## silylated SiO2 (α-cristobalite, (101) face) with 2.4 –OSi(CH₃)₃ and 2.4 residual OH per nm², C atom (in C4F6; bonded to 2 F and C) of reacted hexafluorobutadiene (turned into C5H3F6 (with CH3 from the slab, on Si)), surface coverage 0.61 nm⁻²
r2SCAN ΔSCF on r2SCAN+rVV10 geometries results
remark: not checked against measurements; one of several forms of this termination; other products may be lower
C 1s core-level shift (CLS) from the line of C with bonds to 2 F and to C in gas-phase C4F6: -1.63 eV
C 1s BE shift due to initial-state effects (ref. C bound to 2 F and C in C4F6 vapour): -0.90 eV
relaxation contribution to the C 1s chemical shift, referenced to carbon bonded to 2 F and one C in the free C4F6 molecule: -0.73 eV